Computed values

When InAl₃P₃As in P3m1 is calculated with GGA-PBEsol, the Voigt–Reuss–Hill shear modulus is 38.77 GPa, the VRH Young's modulus is 99.66 GPa, the stiffness matrix element C11 is 133.8 GPa, the stiffness matrix element C12 is 54.69 GPa and the stiffness matrix element C13 is 40.92 GPa.

When CsY2Br7 in Cmmm is calculated with SevenNet-l3i5 (machine-learned potential), the Voigt–Reuss–Hill shear modulus is 10.75 GPa, the VRH Young's modulus is 27.99 GPa, the Voigt-Reuss-Hill Poisson ratio ν_VRH is 0.302, the longitudinal wave velocity of the polycrystalline aggregate is 3.138 km s⁻¹, the aggregate shear-wave velocity VS is 1.672 km s⁻¹ and the Debye temperature from elastic constants is 166.1 K.

We ran MACE-MPA-0 (machine-learned potential) on Rb₅AgO₂Te in P4/mmm and found that its Voigt–Reuss–Hill shear modulus is 8.79 GPa, its VRH Young's modulus is 22.97 GPa, its stiffness matrix element C11 is 34.38 GPa, its stiffness matrix element C12 is 8.56 GPa, its stiffness matrix element C13 is 12.73 GPa and its stiffness matrix element C33 is 44.24 GPa.

We ran GGA-PBEsol on Cd₂GeO₄ in Pbam (on the lattice of Cd2SnO4) and found that its Voigt–Reuss–Hill shear modulus is 36.54 GPa, its VRH Young's modulus is 97.56 GPa, its Voigt-Reuss-Hill Poisson ratio ν_VRH is 0.335, its longitudinal wave velocity of the polycrystalline aggregate is 4.678 km s⁻¹, its aggregate shear-wave velocity VS is 2.330 km s⁻¹ and its Debye temperature from elastic constants is 333.3 K.

We ran r²SCAN on MgAl₂GeN₄ in I4̄2m and found that its Voigt–Reuss–Hill shear modulus is 109.9 GPa, its VRH Young's modulus is 276.4 GPa, its stiffness matrix element C11 is 280.7 GPa, its stiffness matrix element C12 is 135.7 GPa and its stiffness matrix element C13 is 155.7 GPa.

We ran PET-OMAD-S (machine-learned potential) on La₃PtPd₈ in R3̄m and found that its Voigt–Reuss–Hill shear modulus is 37.73 GPa, its VRH Young's modulus is 103.0 GPa, its stiffness matrix element C11 is 193.4 GPa, its stiffness matrix element C12 is 107.4 GPa, its stiffness matrix element C13 is 88.51 GPa and its stiffness matrix element C33 is 189.1 GPa.

When Ag12In3Sn in Im-3m is calculated with PET-OMAD-S (machine-learned potential), the Voigt–Reuss–Hill shear modulus is 19.37 GPa, the VRH Young's modulus is 54.55 GPa, the stiffness matrix element C11 is 111.6 GPa, the stiffness matrix element C12 is 91.96 GPa, the stiffness matrix element C44 is 30.46 GPa and the Voigt-Reuss-Hill Poisson ratio ν_VRH is 0.408.

We ran PET-MAD-S 1.6 (machine-learned potential) on Pb3CdSnTe5 in R-3m (R3m order with 14% unlike pairs) and found that its Voigt–Reuss–Hill shear modulus is 14.24 GPa, its VRH Young's modulus is 38.19 GPa, its highest zone-center phonon frequency of the computed cell is 130.1 cm^-1, its relative energy vs. the R3m ordering with 29% heteroatomic pairs is 1.884 meV per atom, its Voigt-Reuss-Hill Poisson ratio ν_VRH is 0.341 and its longitudinal wave velocity of the polycrystalline aggregate is 2.812 km s⁻¹.

When LiBC4N4 in P-43m is calculated with PET-OMAD-S+D3(BJ) (machine-learned potential), the Voigt–Reuss–Hill shear modulus is 2.09 GPa, the VRH Young's modulus is 6.13 GPa, the stiffness matrix element C11 is 32.57 GPa, the stiffness matrix element C12 is 32.12 GPa, the stiffness matrix element C44 is 5.93 GPa and the Voigt-Reuss-Hill Poisson ratio ν_VRH is 0.468.

When Co₃Ni₂Cu in P4mm is calculated with PET-OMat-S (machine-learned potential), the Voigt–Reuss–Hill shear modulus is 84.73 GPa, the VRH Young's modulus is 219.7 GPa, the stiffness matrix element C11 is 325.7 GPa, the stiffness matrix element C12 is 74.54 GPa, the stiffness matrix element C13 is 145.8 GPa and the stiffness matrix element C33 is 237.0 GPa.

We ran PET-OMat-S (machine-learned potential) on Hf₂OsPdP₂ in P4̄m2 and found that its Voigt–Reuss–Hill shear modulus is 51.07 GPa, its VRH Young's modulus is 138.3 GPa, its stiffness matrix element C11 is 250.9 GPa, its stiffness matrix element C12 is 101.2 GPa, its stiffness matrix element C13 is 131.9 GPa and its stiffness matrix element C33 is 192.8 GPa.

We ran r²SCAN on AuGaS₂ in P4₂/m (on the lattice of AuAlS2) and found that its Voigt–Reuss–Hill shear modulus is 7.76 GPa, its VRH Young's modulus is 19.85 GPa, its stiffness matrix element C11 is 21.27 GPa, its stiffness matrix element C12 is 1.85 GPa and its stiffness matrix element C13 is 12.36 GPa.

We ran PET-OMat-S (machine-learned potential) on NaMnAs in P4/nmm (at 4.5 GPa) and found that its Voigt–Reuss–Hill shear modulus is 31.56 GPa, its VRH Young's modulus is 81.08 GPa, its stiffness matrix element C11 is 97.59 GPa, its stiffness matrix element C12 is 46.68 GPa, its stiffness matrix element C13 is 45.42 GPa and its stiffness matrix element C33 is 94.54 GPa.

We ran PET-OMat-S (machine-learned potential) on FePtP₆ in C2/m and found that its Voigt–Reuss–Hill shear modulus is 108.1 GPa, its VRH Young's modulus is 259.5 GPa, its Voigt-Reuss-Hill Poisson ratio ν_VRH is 0.200, its longitudinal wave velocity of the polycrystalline aggregate is 7.037 km s⁻¹, its aggregate shear-wave velocity VS is 4.308 km s⁻¹ and its Debye temperature from elastic constants is 567.2 K.

When Cs₂La₂Bi₂S in I4/mmm is calculated with PET-MAD-S 1.6 (machine-learned potential), the Voigt–Reuss–Hill shear modulus is 12.02 GPa, the VRH Young's modulus is 30.54 GPa, the stiffness matrix element C11 is 60.38 GPa, the stiffness matrix element C12 is 9.46 GPa, the stiffness matrix element C13 is 9.12 GPa and the stiffness matrix element C33 is 32.19 GPa.

We ran PET-MAD-S 1.6 (machine-learned potential) on HfPd₉Sn₂ in P4/mmm and found that its Voigt–Reuss–Hill shear modulus is 59.98 GPa, its VRH Young's modulus is 158.0 GPa, its stiffness matrix element C11 is 210.6 GPa, its stiffness matrix element C12 is 114.3 GPa, its stiffness matrix element C13 is 110.5 GPa and its stiffness matrix element C33 is 206.6 GPa.

When FePtPd₃Cu₃ in Pmm2 is calculated with SevenNet-0 (machine-learned potential), the Voigt–Reuss–Hill shear modulus is 40.79 GPa, the VRH Young's modulus is 112.5 GPa, the Voigt-Reuss-Hill Poisson ratio ν_VRH is 0.379, the longitudinal wave velocity of the polycrystalline aggregate is 4.275 km s⁻¹, the aggregate shear-wave velocity VS is 1.888 km s⁻¹ and the Debye temperature from elastic constants is 264.5 K.

We ran PET-OMat-S (machine-learned potential) on PtPd₂In in P4/mmm and found that its Voigt–Reuss–Hill shear modulus is 43.37 GPa, its VRH Young's modulus is 119.1 GPa, its stiffness matrix element C11 is 185.4 GPa, its stiffness matrix element C12 is 144.4 GPa, its stiffness matrix element C13 is 138.9 GPa and its stiffness matrix element C33 is 187.2 GPa.

We ran PET-OMat-S (machine-learned potential) on KTiTe₂ in R3m and found that its Voigt–Reuss–Hill shear modulus is 18.59 GPa, its VRH Young's modulus is 46.99 GPa, its stiffness matrix element C11 is 56.61 GPa, its stiffness matrix element C12 is 19.14 GPa, its stiffness matrix element C13 is 21.65 GPa and its stiffness matrix element C33 is 60.59 GPa.

When Ti₂WRu₃Si₃ in Amm2 is calculated with PET-OMat-S (machine-learned potential), the Voigt–Reuss–Hill shear modulus is 89.98 GPa, the VRH Young's modulus is 236.4 GPa, the Voigt-Reuss-Hill Poisson ratio ν_VRH is 0.314, the longitudinal wave velocity of the polycrystalline aggregate is 6.211 km s⁻¹, the aggregate shear-wave velocity VS is 3.235 km s⁻¹ and the Debye temperature from elastic constants is 443.9 K.

When UOS in P4/nmm is calculated with GGA-PBEsol, the Voigt–Reuss–Hill shear modulus is 60.46 GPa, the VRH Young's modulus is 158.7 GPa, the stiffness matrix element C11 is 231.9 GPa, the stiffness matrix element C12 is 101.1 GPa, the stiffness matrix element C13 is 103.5 GPa and the stiffness matrix element C33 is 194.0 GPa.

We ran SevenNet-l3i5 (machine-learned potential) on MgMn2Pt9 in P4/mmm and found that its Voigt–Reuss–Hill shear modulus is 76.48 GPa, its VRH Young's modulus is 204.5 GPa, its stiffness matrix element C11 is 285.5 GPa, its stiffness matrix element C12 is 179.4 GPa, its stiffness matrix element C13 is 172.2 GPa and its stiffness matrix element C33 is 268.2 GPa.

When Pd2AgSn in P4/mmm is calculated with PET-OMat-S (machine-learned potential), the Voigt–Reuss–Hill shear modulus is 32.26 GPa, the VRH Young's modulus is 88.93 GPa, the stiffness matrix element C11 is 160.9 GPa, the stiffness matrix element C12 is 85.41 GPa, the stiffness matrix element C13 is 113.5 GPa and the stiffness matrix element C33 is 154.2 GPa.

We ran SevenNet-l3i5 (machine-learned potential) on MnPbSb2O8 in Cmmm and found that its Voigt–Reuss–Hill shear modulus is 57.65 GPa, its VRH Young's modulus is 151.7 GPa, its Voigt-Reuss-Hill Poisson ratio ν_VRH is 0.316, its longitudinal wave velocity of the polycrystalline aggregate is 5.640 km s⁻¹, its aggregate shear-wave velocity VS is 2.927 km s⁻¹ and its Debye temperature from elastic constants is 414.4 K.